Formula & Space group & Case & Functional & Remark & Result \\
\hline
cluster of 6 Re atoms on the bare (0001) surface of α-Al$_2$O$_3$ & - & not reacted with the substrate & r²SCAN+rVV10 & this method missed its lab check; the flat form isn't level & energy of the heaped or upright form less the flat-lying form 0.55 eV \\
the asymmetric 50.1° grain boundary (2 -3 0)/(-2 8 -7) (Σ39) in bcc Mo & - & - & PBEsol + Landauer transport & the same calculation in r2SCAN missed its lab check & AR 0.922 fΩ m²; ⟨R⟩ for electrons impinging from the (2 -3 0) grain 53.3 %; ⟨R⟩ for electrons impinging from the (-2 8 -7) grain 52.7 %; conductance per area from the Landauer formula 0.5753 ×10¹⁵ S/m² \\
polar orthorhombic (Pca21) HfO$_2$ with Mg on 3.12% of the cation sites and compensating vacancies on 1.56% of the O sites & - & (111) epitaxial film, biaxial strain of 0%, alloy modelled by one Hf$_{31}$MgO$_{63}$ SQS, spatially uniform switching where the spacer layers turn polar and the polar layers turn into spacers & DFT-r2SCAN & not checked against measurements & total energy change on polarization reversal with the dopant configuration frozen 17.7 meV per formula unit; P$_{sp}$ (half the switching charge along c) 49.0 μC/cm² \\
otherwise clean GaAs(110) & - & reaction AsH2* → AsH* + H* (decomposition of an adsorbed fragment; the group's H moves to a surface As atom that is three or more bonds from its site, and its As atom bonds to a surface As atom that is three or more bonds from its site) at two bonded surface atoms (Ga-AsH2 and As-H), 1.35 nm² cell & r²SCAN+rVV10 & - & zero-point correction to the activation barrier -0.04 eV; zero-point vibrational energy (ZPVE) correction to the reaction energy -0.02 eV \\
alpha-MoSi$_2$ & I4/mmm & In dopant on a Si site & DFT-r2SCAN & not checked against measurements & defect relaxation volume 8.9 Å3; dE_f/dε for biaxial strain in the (001) plane, tension positive -119 meV/%; strain derivative of the defect formation energy under uniaxial tension along [100] -45 meV/% \\
gas-phase ion-pair formation e⁻ + InCl3(NMe3) → InCl3⁻ + NMe3⁺ + e⁻ & - & - & r²SCAN-D4//ωB97X-D3(BJ) & not checked against measurements & thermochemical threshold at 0 K 6.48 eV \\
the reaction CCC(CH3)CO* → CCC(CH2)CO* + H* on Ru(10-15) & - & - & harmonic transition-state theory on rev-vdW-DF2 & this method missed its lab check on barriers & log10 of the rate constant of the forward reaction in s⁻¹ at 200 °C 5.1; log10 of the rate constant of the forward reaction in s⁻¹ at 300 °C 6.4; log10 of the rate constant of the forward reaction in s⁻¹ at 400 °C 7.3; log10 of the backward rate constant in site⁻¹ s⁻¹ at 300 °C and unit coverages 5.7 \\
bare amorphous InGaZnO$_4$ substrate & - & surface O atom (bonded to H and 2 Ga; 0.4 Å below the adsorbate-free surface's top heavy atom) beside reacted EtSH (split into C2H5S (on Zn) and H (on O)), surface concentration Γ = 0.86 nm⁻² & r²SCAN+rVV10 & one small patch, and a learned potential made the glass; other products may be lower & bonded O–H distance 0.97 Å; O-Ga bond length (min) 1.95 Å; length of the longest oxygen–gallium bond 1.96 Å \\